compound; space group; system; theory; remark; result
Li6AsO5Cl; F-43m; +0.75% biaxial strain in the (001) plane; SevenNet-l3i5 (machine-learned potential); -; "energy relative to the unstrained cell 0.378 meV/atom; mean in-plane stress, positive in tension 0.673 GPa"
GeSe; -; two-dimensional crystal, +2% biaxial strain in its plane; DFT (LDA); -; "energy relative to the unstrained cell 6.952 meV/atom; mean in-plane stress, positive in tension 1.312 N/m"
Hf2SnGeO8; #65; +1% biaxial strain in the (001) plane; MACE-MPA-0 (machine-learned potential); -; "energy relative to the unstrained cell 2.247 meV/atom; mean in-plane stress, positive in tension 2.981 GPa"
Zr3Ga2; #127; +4.5% shear strain between [100] and [001]; PET-OMat-S (machine-learned potential); -; "energy relative to the unstrained cell 10.97 meV/atom; shear stress 3.847 GPa"
AgCuS; #63; +0.75% biaxial strain in the (100) plane; PET-MAD-S 1.6 (machine-learned potential); -; "energy relative to the unstrained cell 0.305 meV/atom; mean in-plane stress, positive in tension 0.316 GPa"
Si2GeO6; #5; +1.6% biaxial strain in the (010) plane; MACE-MPA-0 (machine-learned potential); -; "energy relative to the unstrained cell 2.481 meV/atom; mean in-plane stress, positive in tension 1.799 GPa"
CuCl2; #58; -1% biaxial strain in the (010) plane; DFT (LDA); doubtful; "energy relative to the unstrained cell 0.594 meV/atom; mean in-plane stress, positive in tension -0.685 GPa"
ζ′-Au5Sn; -; +0.75% biaxial strain in the (0001) plane; DFT-PBEsol; doubtful: the k-mesh, or the interpolation on it, may be too coarse; "energy relative to the unstrained cell 1.135 meV/atom; mean in-plane stress, positive in tension 1.210 GPa"